bare (111)-oriented platinum surface, surface Pt atom (bonded to 9 Pt, and to O of the adsorbate; level with the adsorbate-free surface's top heavy atom; one of 3 alike) beside intact adsorbed O2, adsorbed at an areal density of 0.94/nm²; r2SCAN ΔSCF on r2SCAN+rVV10 geometries; BE(Pt 4f7/2) relative to the Fermi edge with single-line experimental calibration 71.17 eV; Pt 4f7/2 binding energy shift relative to the substrate peak 0.11 eV; initial-state contribution to the Pt 4f7/2 core-level shift relative to the substrate peak -0.03 eV; final-state component of the Pt 4f7/2 CLS (referenced to the substrate line) 0.14 eV